Q: What does r²SCAN give for near-interfacial V_O defect with one H atom added, a-ZrO₂ on a-Al₂O₃ (in the amorphous ZrO₂, 1.8 Å away from interface 1) (remark: one site in one model; not checked against measurements)?
A: The binding energy (positive if bound) relative to interstitial H 5.8 Å into the amorphous ZrO2 (Fermi level at the CBM of amorphous ZrO2) is 0.32 eV.